Simulation summary

According to PBEsol on HSE06 geometries, a Ga_{Si} center in 4H-silicon carbide (#186) (4H polytype, charge 0, spin 1/2, on the hexagonal site of Si, about C1 symmetry, nucleus: C with 4 Si at 1.89 to 1.91 Å, 2.98 Å from the atom with the most spin) has an isotropic ¹³C hyperfine coupling constant of 3.81 MHz, a ¹³C anisotropic hyperfine parameter b (A∥ = a + 2b) of 6.02 MHz and a site spin magnetisation (Voronoi-cell integration) of 0.055 electrons.
According to DFT-HSE06, C_{i}–C_{i} in cubic diamond (carbon) (charge +1, spin 1/2, about C2h symmetry, nucleus: C with 4 C at 1.48 to 1.55 Å, 2.43 Å from the atom with the most spin, mean of 4 alike) has an isotropic ¹³C hyperfine coupling constant of 6.78 MHz, a ¹³C anisotropic hyperfine parameter b (A∥ = a + 2b) of 1.55 MHz, a site spin magnetisation (Voronoi-cell integration) of 0.009 electrons, a PAW-sphere s spin population of the atom of 0.001 electrons and a p-projected spin magnetization within the atom's PAW sphere of 0.006 electrons.